formula, space group, system, experiment, theory, result
Ca3GaN3, P63/m, -, -, Boltzmann equation in r2SCAN, "r2SCAN BTE coherent share of κ_lat at room temperature 3.25 %; anisotropy factor κ_lat(max)/κ_lat(min) at room temperature from the BTE with the r2SCAN meta-GGA 1.28; lattice thermal conductivity along the least conductive direction at room temperature (BTE, r2SCAN) 6.92 W/(m·K); average frequency-normalised phonon linewidth at room temperature (Boltzmann transport, r2SCAN) 1.49 %; average κL (r2SCAN, 300 K) 7.6 W/(m·K)"
In2Sr2S5, P-3m1, -, -, Boltzmann equation in r2SCAN+rVV10, "r2SCAN BTE coherent share of κ_lat at room temperature 2.10 %; κ_lat anisotropy (most conductive over least conductive direction) at room temperature in r2SCAN with a dispersion correction 4.22; lattice thermal conductivity along the least conductive direction at room temperature (BTE, r2SCAN) 1.69 W/(m·K); mean relative phonon linewidth at room temperature (dispersion-corrected r2SCAN) 1.8 %; isotropic average of the lattice thermal conductivity tensor at room temperature (Boltzmann transport, r2SCAN meta-GGA) 5.33 W/(m·K)"
SnTi2O6, P-31m, "gap: HSE06, wavelength: 193, thickness: 500", -, r²SCAN, computed Kane parameter Ep for the transition across the lowest direct bandgap 0.02 eV
burnt lime (CaO), P63/mmc, (11-20) slab, CaO (Fm-3m): mean surface energy 1.31 J/m² (heat of solution), r2SCAN+rVV10, surface energy per unit area 1.00 J m⁻²
Pd2Zr4N, Fd-3m, -, -, r²SCAN, ρ 8.08 g/cc; E_hull (compound itself excluded from the hull) 0 meV per atom; cohesive energy of the solid 6.12 eV per atom; Fermi-level density of states 0.64 per eV per atom
GaMo4S8, F-43m, -, -, HSE, computed electronic band gap 0.84 eV
AlCd2AgTe4, I-42m, -, -, r2SCAN+rVV10, ΔEf -0.46 eV per atom
InLa2Te, Cmcm, -, -, HSE, ρ 6.45 g/cc; E_hull (compound itself excluded from the hull) -4 meV per atom
PbBF4Cl, Pmn21, -, -, evGW0, computed electronic band gap 7.20 eV
RbPbIO6, P6322, -, -, "r2SCAN with independent particles and HSE06's gap, at 589 nm", birefringence Δn at 589 nm for a photon energy below the direct gap 0.117; refractive index n at 589 nm (below the direct band gap) 1.83
Al2SbP, P-4m2, -, -, HSE, computed electronic band gap 1.25 eV
Sr4SeS3, C2/m, -, -, r²SCAN, shear modulus 34 GPa; Young modulus 82 GPa